Calculated properties

| formula | symmetry | method | remark | lowest zone-center optical phonon frequency (negative if imaginary) [cm^-1] |
|---|---|---|---|---|
| tetragonal BaSrAs | I4/mmm | SevenNet-l3i5 (machine-learned potential) | - | 15.19 |
| trigonal Ga2AlP2Sb | P3m1 | DFT-PBE | - | 51.41 |
| hexagonal NbMoRh6 | P-6m2 | SevenNet-0 (machine-learned potential) | - | 34.30 |
| tetragonal NaAgSe | P4/nmm | DFT-PBE | doubtful: the pseudopotential, basis or grid may have caused an error | 53.02 |